Simulation summary

| compound | space group | case | functional | remark | result |
|---|---|---|---|---|---|
| Sc4Nb4SnGe3 | No. 107 | - | HISS+SOC | doubtful: the cell and its end members may not have kept one structure | alloy formation enthalpy from the P4/nmm parent compounds ScNbGe and ScNbSn 18.47 meV atom⁻¹ |
| Zn5MgS6 | No. 12 | - | DFT-r2SCAN | - | formation energy -0.8 eV per atom |
| Ta2V2C3 | R3m | on the lattice of Ta2Nb2C3 | DFT-HSE06 | - | computed electronic band gap 0.0 eV |
| GeHgS2 | No. 164 | - | DFT-HSE06 | - | computed electronic band gap 0.0 eV |